r²SCAN predicts that L12 NiPd3 has a calculated band gap of 0.0 eV.